reaction of In(NH2)2Cl with NH3 to form In(NH2)3 and HCl in the gas phase
functional: ωB97X-D3(BJ)
length of the newly formed In–N bond in the first product: 2.02 angstrom
Mayer bond order of the first product's new indium–nitrogen bond: 1.04
q_In (Hirshfeld, product 1): 0.70 e
length of the new hydrogen–chlorine bond in the second reaction product: 1.28 angstrom
MBO of the newly formed H–Cl bond in product 2: 0.99

TS1 structure on the aqueous-phase pathway for In–N scission of In(NH2)2(NH3)-NHIn(NH2)2(NH3) (a molecular model of InN) by the HF2⁻ anion, 3 further explicit waters, etchant at 1 mol/L, a path on which the metal first binds the new group; at this point: In-F forms
functional: B3LYP-D4/C-PCM
distance between the central In and the leaving N: 2.187 angstrom
absolute value of the imaginary frequency: 82 1/cm
In-F distance (forming bond): 2.680 angstrom
angle between the forming bond and the leaving-group bond: 81 °